DFT results

Calculations on P63/mmc BN(0001) on P-62m CaAgAs(10-10) with r²SCAN+rVV10 yield an ideal work of separation of 0.532 J/m², a shortest distance across the interface of 2.70 Å and a potential step due to the interface dipole of -0.789 eV.